- La2Cr2C3 (C2/m), Mo replacing Cr, 1 in 8: HISS density of states N(E) averaged over approximately EF ± 0.4 eV 0.405 states/eV per atom
- Ti3Rh (Cmcm), Nb replacing Ti (site 1 of 2), 1 in 24: HSE06 density of states N(E) averaged over approximately EF ± 0.4 eV 0.565 states/eV per atom
- ordered In0.8Ga0.2As (I-4m2): HISS average electron effective mass 0.04 m₀
- K2PtSb2(100) (Cmcm), 13.8 Å film: HSE06 surface energy γ 0.15 J m⁻²
- ZrNbFe2AsP (Pmn21): SCAN (remark: doubtful: it includes the strain energy of another functional's geometry) formation energy from the elements -0.75 eV atom⁻¹
- Zr4Co3Rh3Ni6 (Fmmm): r2SCAN (remark: doubtful: it includes the strain energy of another functional's geometry) formation energy from the elements -0.42 eV atom⁻¹
- SnGe3SeTe3 (Pm), Cu substituting for Sn, 1 in 4: r2SCAN a 7.196 Å, b 4.135 Å, lattice parameter c 7.944 Å, mean dopant-site bond length (CN = 6) 3.051 Å, volumetric strain based on volume per atom -1.300 %
- ZrTa2NbN4 (P4mm), (110) surface, 4.4 Å film: r2SCAN density of states N(E) averaged over approximately EF ± 0.2 eV 0.511 states/eV per atom
- Hf3ZrN4 (P-6m2), neutral Zr vacancy, 32-atom cell, from the pure elements: PET-MAD-S 1.6 (machine-learned potential) formation energy 4.06 eV
- nickel disulfide (P21/c), 2D form, 2 layers: rVV10 hole effective mass (harmonic mean over directions) 2.597 m₀
- ordered Sn0.375Ge0.375Si0.25 (Pm), Sb replacing Sn (next to 3 Ge and 1 Sn), 1 in 12: HSE06 (remark: doubtful) density of states N(E) averaged over approximately EF ± 0.4 eV 0.143 states/eV per atom
- orthorhombic ZnSiN2 (Pna21), V substituting for Si, 1 in 8: r2SCAN total spin magnetic moment of the cell 1 Bohr magnetons, largest local magnetic moment (spin contribution) 0.818 Bohr magnetons
- Sr2AsI(11-20) (R-3m), 18.2 Å film: HISS EA 2.07 eV
- LuCuO3(100) (Pnma), 12.2 Å film: HSE06 surface energy γ 1.03 J m⁻²
- A15 Ta3Au, Cu replacing Au, 1 in 8: r2SCAN a 5.197 Å, mean dopant-site bond length (CN = 12) 2.830 Å, volumetric strain based on volume per atom -0.755 %
- ordered Mg0.8Zn0.2Cu(110) (P4/mmm), 4.4 Å film: PBEsol surface energy γ 1.02 J m⁻²